r²SCAN run on MoIr7 (space group Fm-3m) finished: unit-cell edge length a = 7.706 Å
r²SCAN run on SrBeSbH (space group #156), substitutional As impurity at the Sb site (As(Sb)), 1 in 9 finished: unit-cell edge length a = 4.213 Å, lattice parameter c = 4.910 Å, doped-site bond distance d_avg, averaged over the 3 nearest neighbours = 2.375 Å, ΔV/V (per-atom volumes) = -1.591 %
r²SCAN run on VMo2CrN4 (space group #156) finished: unit-cell edge length a = 2.790 Å, lattice parameter c = 10.86 Å, mass per unit volume = 7.957 g/cc, ⟨dNN⟩ = 2.085 Å, minimum distance between any two atoms = 2.052 Å
r²SCAN run on ZrTaNi2Ge4 (space group #99) finished: unit-cell edge length a = 3.721 Å, mass per unit volume = 9.166 g/cc, ⟨dNN⟩ = 2.532 Å, average distance from Ta to its 12 nearest neighbors = 2.812 Å
r²SCAN run on Pt, substitutional Sn atom (Sn(Pt)), 1 in 27 finished: unit-cell edge length a = 3.952 Å, doped-site bond distance d_avg, averaged over the 12 nearest neighbours = 2.792 Å, ΔV/V (per-atom volumes) = 0.878 %
r²SCAN run on SrPd2Bi (space group #33) finished: unit-cell edge length a = 7.859 Å, b-axis lattice constant = 6.519 Å, lattice parameter c = 7.384 Å, mass per unit volume = 8.946 g/cc, ⟨dNN⟩ = 2.863 Å, minimum distance between any two atoms = 2.738 Å
HSE06 run on NaPb2O6I (space group #14), substitutional N impurity at the O site (N(O)) (site 3 of 3), 1 in 24 finished: unit-cell edge length a = 6.088 Å, b-axis lattice constant = 5.719 Å, lattice parameter c = 10.20 Å, mean nearest-neighbor distance dNN of the dopant site = 1.971 Å, ΔV/V (per-atom volumes) = 0.840 %
r²SCAN run on V2O5 (space group #43) finished: unit-cell edge length a = 10.14 Å, b-axis lattice constant = 19.97 Å, lattice parameter c = 5.527 Å
r²SCAN run on Ca2MgPt4Si3 (space group #115), substitutional Ni impurity at the Si site (Ni(Si)) (4-fold site), 1 in 12 finished: unit-cell edge length a = 4.151 Å, lattice parameter c = 10.40 Å, doped-site bond distance d_avg, averaged over the 4 nearest neighbours = 2.697 Å, ΔV/V (per-atom volumes) = -0.229 %
r²SCAN run on Y3Sc4N7 (space group I4mm), Zr substituting for Sc (site 1 of 4), 25% Zr finished: unit-cell edge length a = 3.323 Å, lattice parameter c = 32.76 Å, doped-site bond distance d_avg, averaged over the 6 nearest neighbours = 2.321 Å, ΔV/V (per-atom volumes) = 0.188 %
r²SCAN run on BaCuSn (space group #129) finished: unit-cell edge length a = 4.750 Å, lattice parameter c = 7.687 Å, mass per unit volume = 6.120 g/cc, ⟨dNN⟩ = 2.938 Å, minimum distance between any two atoms = 2.714 Å
r²SCAN run on InS (space group #58), substitutional Si impurity at the S site (Si(S)), 1 in 16 finished: unit-cell edge length a = 4.988 Å, b-axis lattice constant = 10.52 Å, lattice parameter c = 3.971 Å, doped-site bond distance d_avg, averaged over the 3 nearest neighbours = 2.437 Å, ΔV/V (per-atom volumes) = 4.881 %
r²SCAN run on Al2BP3 (space group #8), substitutional Si impurity at the Al site (Si(Al)) (site 1 of 4), 1 in 24 finished: unit-cell edge length a = 18.84 Å, b-axis lattice constant = 3.619 Å, lattice parameter c = 6.398 Å, doped-site bond distance d_avg, averaged over the 4 nearest neighbours = 2.247 Å, ΔV/V (per-atom volumes) = -0.560 %
PBEsol run on Mn2Fe3Pt3Ni8 (space group Pm), Mo substituting for Mn (next to 1 Fe, 1 Mn, 8 Ni and 2 Pt), 1 in 4 finished: unit-cell edge length a = 4.422 Å, b-axis lattice constant = 5.141 Å, lattice parameter c = 8.510 Å, doped-site bond distance d_avg, averaged over the 12 nearest neighbours = 2.560 Å, ΔV/V (per-atom volumes) = 0.415 %
r²SCAN run on Sr3Ta4O12 (space group #204), substitutional Zr impurity at the Sr site (Zr(Sr)), 1 in 6 finished: unit-cell edge length a = 7.934 Å, doped-site bond distance d_avg, averaged over the 12 nearest neighbours = 2.728 Å, ΔV/V (per-atom volumes) = -2.013 %
r²SCAN run on BeHg3S4 (space group #121), substitutional Ag impurity at the Hg site (Ag(Hg)) (site 1 of 2), 1 in 24 finished: unit-cell edge length a = 5.665 Å, lattice parameter c = 11.12 Å, doped-site bond distance d_avg, averaged over the 4 nearest neighbours = 2.533 Å, ΔV/V (per-atom volumes) = -0.419 %
PBEsol run on AgCu2MnSe4 (space group #121), substitutional S impurity at the Se site (S(Se)), 25% S finished: unit-cell edge length a = 5.544 Å, lattice parameter c = 10.52 Å, doped-site bond distance d_avg, averaged over the 4 nearest neighbours = 2.261 Å, ΔV/V (per-atom volumes) = -4.041 %
r²SCAN run on TiRu3RhAl3 (space group P4mm) finished: unit-cell edge length a = 3.015 Å, lattice parameter c = 11.96 Å, mass per unit volume = 8.170 g/cc, ⟨dNN⟩ = 2.576 Å, minimum distance between any two atoms = 2.552 Å
r²SCAN run on Ta4AuSiC2 (space group #187), substitutional Cd impurity at the Au site (Cd(Au)), 1 in 4 finished: unit-cell edge length a = 3.200 Å, lattice parameter c = 12.96 Å, doped-site bond distance d_avg, averaged over the 12 nearest neighbours = 3.068 Å, ΔV/V (per-atom volumes) = 0.637 %
r²SCAN run on In8As7Sb (space group #115) finished: unit-cell edge length a = 8.729 Å, lattice parameter c = 6.158 Å
r²SCAN run on AuCu (space group P-3m1) finished: unit-cell edge length a = 2.787 Å, lattice parameter c = 8.874 Å
r²SCAN run on Hf4Cr3C2N5 (space group #160) finished: unit-cell edge length a = 3.152 Å, lattice parameter c = 52.46 Å
HSE06 run on Zn3BPO7 (space group #8), substitutional Cd impurity at the Zn site (Cd(Zn)) (site 1 of 3), 1 in 12 finished: unit-cell edge length a = 9.751 Å, b-axis lattice constant = 12.94 Å, lattice parameter c = 4.948 Å, doped-site bond distance d_avg, averaged over the 5 nearest neighbours = 2.255 Å, ΔV/V (per-atom volumes) = 1.222 %
r2SCAN+D3(BJ) run on Pt5S4Se6 (space group #156) finished: unit-cell edge length a = 3.657 Å, lattice parameter c = 25.88 Å
r²SCAN run on Zr2Ti2VN5 (space group #166), substitutional Na impurity at the Zr site (Na(Zr)), 1 in 8 finished: unit-cell edge length a = 3.080 Å, lattice parameter c = 37.60 Å, doped-site bond distance d_avg, averaged over the 6 nearest neighbours = 2.299 Å
r²SCAN run on In7P2As3Sb2 (space group Cm) finished: unit-cell edge length a = 7.565 Å, b-axis lattice constant = 4.364 Å, lattice parameter c = 25.19 Å
r²SCAN run on Ta8Ir (space group #139) finished: unit-cell edge length a = 9.727 Å, lattice parameter c = 3.321 Å, mass per unit volume = 17.33 g/cc, ⟨dNN⟩ = 2.815 Å, minimum distance between any two atoms = 2.807 Å
r²SCAN run on hexagonal TaB2, substitutional Au impurity at the Ta site (Au(Ta)), 1 in 24 finished: unit-cell edge length a = 3.093 Å, lattice parameter c = 3.335 Å, doped-site bond distance d_avg, averaged over the 12 nearest neighbours = 2.523 Å, ΔV/V (per-atom volumes) = 0.988 %
r²SCAN run on B1 InN, substitutional vanadium impurity at the In site, 1 in 16 finished: unit-cell edge length a = 4.633 Å, doped-site bond distance d_avg, averaged over the 6 nearest neighbours = 2.235 Å, ΔV/V (per-atom volumes) = -1.409 %
r²SCAN run on Sn3Ge4Si5 (space group Pm), Pb substituting for Si (site 3 of 5), 1 in 10 finished: unit-cell edge length a = 7.189 Å, b-axis lattice constant = 4.146 Å, lattice parameter c = 10.15 Å, doped-site bond distance d_avg, averaged over the 4 nearest neighbours = 2.648 Å, ΔV/V (per-atom volumes) = 3.182 %
r²SCAN run on Y2Cu6Al (space group #164) finished: unit-cell edge length a = 5.384 Å, lattice parameter c = 5.703 Å, mass per unit volume = 6.798 g/cc, ⟨dNN⟩ = 2.566 Å, minimum distance between any two atoms = 2.459 Å
r²SCAN run on Rh2Ni5Al7 (space group #10) finished: unit-cell edge length a = 6.545 Å, b-axis lattice constant = 2.886 Å, lattice parameter c = 9.132 Å